Calculated properties

formula; space group; case; theory; remark; lowest zone-centre optic mode frequency (negative when imaginary) [1/cm]
C6H12N2S4; P-1; -; PBEsol+D3(BJ); -; 73.54
MoRu2Co; Pmm2; -; SevenNet-l3i5 (machine-learned potential); -; 63.17
CaCu3Si2; P6/mmm; -; DFT (PBEsol); -; 120.8
tantalum zinc carbide Ta2ZnC; R-3m, no. 166; -; HSE06 hybrid DFT; -; 115.0
Nb-Ni compound Nb2Ni; Fmmm, no. 69; -; PET-OMat-S (machine-learned potential); -; 118.5
Zr-Co-Cu compound Zr3Co2Cu; P4/mmm, no. 123; -; MACE-MPA-0 (machine-learned potential); -; 46.36
Sr-Ag-Bi compound Sr2AgBi; Fm-3m, no. 225; -; N12; -; 57.53
Ir-Ni compound Ir4Ni5; I4/mmm, no. 139; -; PET-OMat-S (machine-learned potential); -; -107.9
Sc-Ag-Li-Al compound ScAgLiAl; F-43m, no. 216; -; HSE06 hybrid DFT; -; 181.3
Ti-Co-Au compound Ti4CoAu3; P4/mmm, no. 123; -; MACE-MPA-0 (machine-learned potential); -; 39.70
CSe2; P42/mnm; at 2 GPa; rev-vdW-DF2; doubtful: the result may have an error that comes from the set-up or the analysis; -96.98
PtPd6Cu; P4/mmm; -; PET-OMat-S (machine-learned potential); -; 90.96
hexagonal close-packed Ru; -; (0001) plane strained biaxially by +1.6%; GFN1-xTB (tight binding); -; 153.9
Ru-Co-Ni-Al compound Ru2CoNi2Al3; R3m, no. 160; -; r2SCAN meta-GGA; -; 128.2
scandium telluride Sc2Te3; R-3c, no. 167; -; DFT (PBEsol); -; 54.67
Ta-Mn compound Ta4Mn; I4/m, no. 87; -; HSE06 hybrid DFT; -; 118.7
potassium zinc cobalt hydride K2ZnCoH6; P-3m1, no. 164; -; MACE-MPA-0 (machine-learned potential); -; 89.35
zirconium gallium silicide Zr4GaSi; I422, no. 97; -; PET-OMAD-S (machine-learned potential); -; 111.3
strontium tantalum niobium oxide Sr4TaNbO9; P3c1, no. 158; -; PET-OMat-S (machine-learned potential); -; 51.12
Ti4AsSb2Bi; P2/m; -; MACE-MPA-0 (machine-learned potential); -; -56.05
Fe7Co2Al3; C2/m; -; EAM (force field); -; 104.9
CaSrSc4O8; P-31m; -; MACE-MPA-0 (machine-learned potential); -; -149.3
Fe-Pt-Ni compound Fe6PtNi2; P-3m1, no. 164; -; PET-OMat-S (machine-learned potential); -; -48.29
Nb-Mo compound Nb3Mo5; P4/mmm, no. 123; -; PET-OMAD-S (machine-learned potential); -; 67.95
GeTeF6; R-3; -; DFT (PBEsol); -; -249.0
Mo-Ni-Cu-Al compound Mo2NiCuAl4; Amm2, no. 38; -; EAM (force field); doubtful: it relaxed to a cell whose proportions differ from the given one's by over 8%; 36.70
Ir-Cu compound IrCu15; P-6m2, no. 187; -; SevenNet-0 (machine-learned potential); -; 65.54
CaPd5AlGa; I4mm; -; PET-OMat-S (machine-learned potential); -; 87.73
La-Au-Pb compound La4Au3Pb; Pmm2, no. 25; -; HSE06 hybrid DFT; -; 20.13
iron gallium germanide FeGa6Ge2; P-62m, no. 189; -; r2SCAN meta-GGA; -; 47.94
Nb-Rh-Ni compound NbRhNi2; P4/mmm, no. 123; -; PET-OMat-S (machine-learned potential); -; 146.3
La-Mn-Ti-Pb compound LaMnTiPb2; I-4m2, no. 119; -; r2SCAN meta-GGA; "not the ground state; doubtful"; 26.52